Simulation summary

| compound | space group | method | result |
|---|---|---|---|
| trigonal Rb₂NaTa₃O₉ | P-3m1 | MACE-MPA-0 (machine-learned potential) | C44 127.0 GPa; Poisson's ratio (Voigt–Reuss–Hill average) 0.238; longitudinal sound speed in the polycrystalline material 6.699 km/s; polycrystalline shear wave velocity 3.926 km/s; Debye characteristic temperature from elastic data 548.0 K |
| rhombohedral BaLa₂Fe | R3m | r²SCAN | E_f 0.35 eV/atom |